[LDA on r2SCAN+rVV10 geometries] isolated slab with 6 metal-atom layers built from bulk P42/nmc HfO2 in the (101) orientation, bare slab with 2 Nd replacing surface-layer Hf and 1 oxygen vacancy per 45 Å² in-plane cell, indices in the 3.6 × 3.6 × 5.2 Å basis (remark: the same calculation in r2SCAN+rVV10 missed its lab check; the doped film is only metastable; includes the doped film's leaving its phase with the dopants in the middle): segregation energy from the film's middle (negative if favorable) = -0.546 eV per Nd